A (110) slab of Ni2TiGe (Fm-3m) was studied in RPBE, where its DFT-RPBE adsorption energy E_ads of N equals -1.84 eV.
A (110) slab of Hf3Sb (I-4) was studied in RPBE, where its DFT-RPBE adsorption energy E_ads of N equals -2.35 eV.
Mg17AgAl11 (Cm) was studied in RPBE, where its DFT-RPBE adsorption energy E_ads of N equals -0.60 eV.
A (10-11) slab of Hf4N3 (R3m) was studied in RPBE, where its DFT-RPBE adsorption energy E_ads of N equals -2.99 eV.
A (0001) slab of CaY3Ir8 (R3m) was studied in RPBE, where its DFT-RPBE adsorption energy E_ads of N equals -0.46 eV.
The (0001) surface of La4Ir2Te (R-3m) was studied in RPBE, where its DFT-RPBE adsorption energy E_ads of N equals -0.33 eV.
A (100) slab of PrNi2Ga3 (Cmcm) was studied in RPBE, where its DFT-RPBE adsorption energy E_ads of N equals -0.99 eV.
Within RPBE, a (010) slab of ScGa2 (Cmmm) is found to have a DFT-RPBE adsorption energy E_ads of N of -0.63 eV.
Within RPBE, a (20-1) slab of Ti8CN3 (C2/m) is found to have a DFT-RPBE adsorption energy E_ads of N of -2.28 eV.
Within RPBE, a (112) slab of LaZn3Ge (I4mm) is found to have a DFT-RPBE adsorption energy E_ads of N of 0.20 eV.
Within RPBE, a (10-10) slab of Sc6As2S (P-62m) is found to have a DFT-RPBE adsorption energy E_ads of N of -2.77 eV.
The (110) surface of Heusler Co2FeGe (Fm-3m) was studied in RPBE, where its DFT-RPBE adsorption energy E_ads of N equals -0.18 eV.
Within RPBE, Tb5ZnS4 (I4/m) (remark: −1.34 eV on another face) is found to have a DFT-RPBE adsorption energy E_ads of N of -0.97 eV.
Within RPBE, a (100) slab of Ca19Ag8N7 (Fm-3m) is found to have a DFT-RPBE adsorption energy E_ads of N of 0.07 eV.
Within RPBE, a (201) slab of ScRhSb (Pnma) (slab: large) is found to have a DFT-RPBE adsorption energy E_ads of N of -1.51 eV, a DFT-RPBE adsorption energy E_ads of O of -2.35 eV and a RPBE adsorption energy of N relative to that of O of 0.841 eV.
A (100) slab of Ca3PbN (Pm-3m) was studied in RPBE, where its DFT-RPBE adsorption energy E_ads of N equals 0.38 eV.
Within RPBE, the (221) surface of W5Pt3 (Cmmm) is found to have a DFT-RPBE adsorption energy E_ads of N of -2.09 eV.
The (100) surface of La3Au7Ge4 (C2/m) was studied in RPBE, where its DFT-RPBE adsorption energy E_ads of N equals -0.77 eV.
Within RPBE, Nb3Tc (P4/mmm) is found to have a DFT-RPBE adsorption energy E_ads of N of -1.65 eV.
Within RPBE, a (11-21) slab of LaMgGa (P-62m) is found to have a DFT-RPBE adsorption energy E_ads of N of -1.34 eV.
Within RPBE, the (112) surface of TmCuGa3 (I4mm) is found to have a DFT-RPBE adsorption energy E_ads of N of -0.21 eV.
A (110) slab of Na15Ge4 (I-43d) was studied in RPBE (remark: relaxed again to a volume 9% larger than its try's), where its DFT-RPBE adsorption energy E_ads of N equals 0.25 eV.
A (201) slab of Sc3InS (Pnma) was studied in RPBE, where its DFT-RPBE adsorption energy E_ads of N equals -2.64 eV.
Within RPBE, a (001) slab of CaFe2P2 (I4/mmm) (remark: relaxed again to a c axis 9% shorter than its try's) is found to have a DFT-RPBE adsorption energy E_ads of N of 0.36 eV.